| compound | space group | case | functional | remark | result |
|---|---|---|---|---|---|
| FeCo4Ni8 | C2/m | under 8 GPa | BEEF-vdW | - | computed VBM–CBM gap 0.00 eV |
| In2AlGaSe6 | R3m | +1.5% [11-20] uniaxial strain | rev-vdW-DF2 | - | directionally averaged hole effective mass (harmonic mean) 0.676 m0; energy relative to the unstrained structure 1.214 meV per atom; stress along the uniaxial loading direction (positive for tension) 1.020 GPa |
| low-temperature orthorhombic La2CuO4 | - | ε = +3% along [010], all other strain components zero | r2SCAN meta-GGA | - | density of states N(E) averaged over approximately EF ± 0.4 eV 0.135 states/eV per atom; energy relative to the unstrained structure 8.629 meV per atom; stress along the uniaxial loading direction (positive for tension) 6.933 GPa |
| Mg2Pb2SnSe5 | I4/mmm | - | PET-OMAD-S (machine-learned potential) | - | formation energy from the elements -0.74 eV per atom |
| BaFeCoP2 | C2 | - | HISS | - | computed VBM–CBM gap 0.00 eV |
| Pb3STeSe | C2/m | +1.2% biaxial strain in the (100) plane | DFT-LDA | - | conduction-band effective mass 0.12 m0 |
| UWB4 | Cmmm | +3% equibiaxial strain in (001) | DFT (PBEsol) | - | volume 10.5 Å³ per atom |
| β-RbCuC2 | - | - | r2SCAN meta-GGA | - | formation energy from the elements 0.18 eV per atom |
| AgInTeSe | Pc | P1-type order, 50% pairs of dissimilar atoms | MACE-MPA-0 (machine-learned potential) | - | formation energy from the elements -0.37 eV per atom |
| Ag8Cu | C2/m | - | DFT (PBEsol) | - | cell length a 9.535 angstrom; b-axis length 2.833 angstrom; unit-cell parameter c 11.69 angstrom; calculated density 10.63 g/cm³; average nearest-neighbor distance ⟨dNN⟩ 2.759 angstrom; cell angle beta (conventional cell) 113.6 degrees |
| Y2NiO4 | I4/mmm | - | HISS | - | net magnetization 0.00 μB/atom |
| SiIBr2 | C2/m | - | CAM-B3LYP | - | computed VBM–CBM gap 7.26 eV |
| BeCd3SeTe3 | Amm2 | - | HSE06 hybrid DFT | - | computed VBM–CBM gap 1.76 eV |
| Ta2MoO8 | Cmm2 | +4.5% shear, axes [010] and [001] | DFT (PBEsol) | doubtful: the cells may differ in a second way, such as a distortion that only some of them made, so their differences needn't come from the stated change | computed lowest direct bandgap 1.598 eV |
| CaAg6Sb2 | P4/mmm | - | r2SCAN-L | - | formation energy from the elements -0.17 eV per atom |
| Ni2Co5Cu | Cmmm | - | DFT (PBEsol) | - | lowest optical-branch frequency at the BZ center (negative for an imaginary mode) 120.0 1/cm |
| WCl6 | R-3 | - | rev-vdW-DF2 | doubtful | directionally averaged hole effective mass (harmonic mean) 1.290 m0 |
| Hf2TiSe6 | C2/m | - | DFT-LDA | - | density of states N(E) averaged over approximately EF ± 0.2 eV 0.135 states/eV per atom |
| PbCdS2 | P3m1 | under 2 GPa | DFT (PBEsol) | - | volume 27.9 Å³ per atom |
| Cu3AsS4 | P-43m | -2% equibiaxial strain in (111) | DFT (PBEsol) | - | density of states N(E) averaged over approximately EF ± 0.2 eV 0.296 states/eV per atom; energy relative to the unstrained structure 6.590 meV per atom; direction-averaged in-plane stress σip (positive for tension) -2.994 GPa |
| Ir8Ni | I4/mmm | +1% equibiaxial strain in (110) | DFT (PBEsol) | - | volume 13.9 Å³ per atom |
| Mn5Fe | Cm | -1.6% biaxial strain in the (100) plane | HSE06 hybrid DFT | doubtful: the cells may differ in a second way, such as a distortion that only some of them made, so their differences needn't come from the stated change | density of states N(E) averaged over approximately EF ± 0.2 eV 0.518 states/eV per atom; energy relative to the unstrained structure 10.12 meV per atom; direction-averaged in-plane stress σip (positive for tension) -7.500 GPa |
| Hf5Ge3 | P6_3/mcm | -1.5% equibiaxial strain in (0001) | r2SCAN meta-GGA | - | volume 18.4 Å³ per atom |
| ScBiO4 | Cmmm | +1% equibiaxial strain in (010) | r2SCAN meta-GGA | - | median of the optical transition energies 6.282 eV; energy relative to the unstrained structure 3.348 meV per atom; direction-averaged in-plane stress σip (positive for tension) 4.424 GPa |
| V4Fe5Al | P4/mmm | - | DFT (PBEsol) | - | computed VBM–CBM gap 0.00 eV |
| alpha-O | - | under 3 GPa | r2SCAN+D3(BJ) | - | largest local magnetic moment (spin contribution) 0.658 μ_B |
| Hf2CoN2 | I4/mmm | - | r2SCAN-L | doubtful | net magnetization 0.15 μB/atom |
| NbIrGa5 | P4/mmm | at 10 GPa | HSE06 hybrid DFT | - | density of states N(E) averaged over approximately EF ± 0.2 eV 0.311 states/eV per atom |
| tetragonal SrSnO3 | I4/mcm | +1.5% equibiaxial strain in (001) | N12 | - | energy relative to the unstrained structure 4.511 meV per atom; direction-averaged in-plane stress σip (positive for tension) 3.959 GPa |
| Hg2MgSTe2 | I-4m2 | -1% biaxial strain in the (110) plane | DFT (PBEsol) | - | energy relative to the unstrained structure 0.744 meV per atom; direction-averaged in-plane stress σip (positive for tension) -0.380 GPa |
| NiAu4 | I4/mmm | - | MS0 | - | density of states N(E) averaged over approximately EF ± 0.2 eV 0.619 states/eV per atom |
| C8H14O6Se2 | P-1 | - | PBEsol+D3 | - | conduction-band effective mass 1.83 m0 |